DFT results

Within rev-vdW-DF2, an ordered monolayer of the alcohol C4H10O (R-OH → RO* + ½ H2, R = butyl) on pristine Ir(111) (5.24 molecules/nm², 1 per cell) (remark: this kind of calculation missed its lab check) is found to have a monolayer thickness (from the uncoated surface's top atom to the molecules', not counting H) of 6.1 Å.
Within rev-vdW-DF2, an ordered monolayer of the carboxylic acid C9H18O2 (R-COOH → RCOO* + ½ H2, R = octyl) on bare CoSi2(111), ending in a Si-Co-Si trilayer (5.47 molecules/nm², 2 per cell) (remark: this kind of calculation missed its lab check; includes a rearrangement of the surface) is found to have a monolayer thickness (from the uncoated surface's top atom to the molecules', not counting H) of 12.2 Å.
Within rev-vdW-DF2, an ordered monolayer of the carboxylic acid C11H5F17O2 (R-COOH → RCOO* + ½ H2, R = 1H,1H,2H,2H-perfluorodecyl) on clean NiAl(110) surface (2.47 molecules/nm², 2 per cell) (remark: this kind of calculation missed its lab check) is found to have a monolayer thickness (from the uncoated surface's top atom to the molecules', not counting H) of 12.3 Å.
Within rev-vdW-DF2, an ordered monolayer of the thiol C10H5F17S (R-SH → RS* + ½ H2, R = 1H,1H,2H,2H-perfluorodecyl) on bare θ-TaN(0001), ending in Ta (2.69 molecules per nm², 1 per cell) (remark: this kind of calculation missed its lab check) is found to have a monolayer thickness (from the uncoated surface's top atom to the molecules', not counting H) of 11.0 Å.
Within rev-vdW-DF2, an ordered monolayer of the carboxylic acid C13H10O2 (R-COOH → RCOO* + ½ H2, R = biphenyl-4-yl) on pristine Ag(111) (3.97 molecules/nm², 2 per cell) (remark: this kind of calculation missed its lab check) is found to have a monolayer thickness (from the uncoated surface's top atom to the molecules', not counting H) of 10.7 Å.
An ordered monolayer of the thiol C7H8S (R-SH → RS* + H*, R = benzyl, H* on a surface anion) on clean α-Al2O3(0001) surface (2.56 molecules/nm², 1 per cell) was studied in rev-vdW-DF2 (remark: this kind of calculation missed its lab check), where its monolayer thickness (from the uncoated surface's top atom to the molecules', not counting H) equals 4.1 Å.
An ordered monolayer of the carboxylic acid C12H25NO2 (R-COOH → RCOO* + ½ H2, R = 11-aminoundecyl) on bare Co(0001) (4.76 molecules per nm², 1 per cell) was studied in rev-vdW-DF2 (remark: this kind of calculation missed its lab check), where its monolayer thickness (from the uncoated surface's top atom to the molecules', not counting H) equals 15.2 Å.
An ordered monolayer of the thiol C18H38S (R-SH → RS* + ½ H2, R = octadecyl) on pristine Ti(0001) (5.39 molecules/nm², 2 per cell) was studied in rev-vdW-DF2 (remark: this kind of calculation missed its lab check; r2SCAN+rVV10's magnetism here may be an artefact; without spin, though the layer may be magnetic), where its monolayer thickness (from the uncoated surface's top atom to the molecules', not counting H) equals 22.2 Å.
Within rev-vdW-DF2, an ordered monolayer of the thiol C11H24OS (R-SH → RS* + ½ H2, R = 11-hydroxyundecyl) on pristine Pt(111) (4.28 molecules/nm², 2 per cell) (remark: this kind of calculation missed its lab check) is found to have a monolayer thickness (from the uncoated surface's top atom to the molecules', not counting H) of 13.3 Å.
An ordered monolayer of the phosphonic acid C7H9O3P (R-PO(OH)2 → RPO3H* + ½ H2, R = benzyl) on pristine Au(111) (4.58 molecules/nm², 2 per cell) was studied in rev-vdW-DF2 (remark: this kind of calculation missed its lab check; without the herringbone reconstruction), where its monolayer thickness (from the uncoated surface's top atom to the molecules', not counting H) equals 8.4 Å.
An ordered monolayer of the alcohol C18H38O (R-OH → RO* + ½ H2, R = octadecyl) on bare Al(111) (4.15 molecules per nm², 2 per cell) was studied in rev-vdW-DF2 (remark: this kind of calculation missed its lab check), where its monolayer thickness (from the uncoated surface's top atom to the molecules', not counting H) equals 18.8 Å.
An ordered monolayer of the alkyne C12H5F17 (Si-H* + R-C≡CH → Si-CH=CHR*, R = 1H,1H,2H,2H-perfluorodecyl) on Si(110), with one H on each top Si atom (3.19 molecules per nm², 2 per cell) was studied in rev-vdW-DF2 (remark: this kind of calculation missed its lab check), where its monolayer thickness (from the uncoated surface's top atom to the molecules', not counting H) equals 14.5 Å.
An ordered monolayer of the thiol C6H5F9S (R-SH → RS* + H*, R = 1H,1H,2H,2H-perfluorohexyl, H* on a surface anion) on bare w-ZnO(10-10) (1.99 molecules/nm², 1 per cell) was studied in rev-vdW-DF2 (remark: this kind of calculation missed its lab check), where its monolayer thickness (from the uncoated surface's top atom to the molecules', not counting H) equals 5.3 Å.
Within rev-vdW-DF2, an ordered monolayer of the carboxylic acid C11H5F17O2 (R-COOH → RCOO* + H*, R = 1H,1H,2H,2H-perfluorodecyl, H* on a surface anion) on bare GeO2(110) in the rutile structure (2.24 molecules/nm², 2 per cell) (remark: this kind of calculation missed its lab check; sensitive to the slab's thickness) is found to have a monolayer thickness (from the uncoated surface's top atom to the molecules', not counting H) of 10.5 Å.
An ordered monolayer of the carboxylic acid C12H25NO2 (R-COOH → RCOO* + ½ H2, R = 11-aminoundecyl) on bare Mo(110) (4.09 molecules per nm², 2 per cell) was studied in rev-vdW-DF2 (remark: this kind of calculation missed its lab check; a carboxylate has bent over, and binds through its carbon too), where its monolayer thickness (from the uncoated surface's top atom to the molecules', not counting H) equals 12.4 Å.
Within rev-vdW-DF2, an ordered monolayer of the phosphonic acid C6H7O3P (R-PO(OH)2 → RPO3H* + H*, R = phenyl, H* on a surface anion) on clean h-La2O3(0001) surface (2.99 molecules/nm², 2 per cell) (remark: this kind of calculation missed its lab check; protons moved, so the layer isn't quite the equation's product; includes a rearrangement of the surface) is found to have a monolayer thickness (from the uncoated surface's top atom to the molecules', not counting H) of 6.3 Å.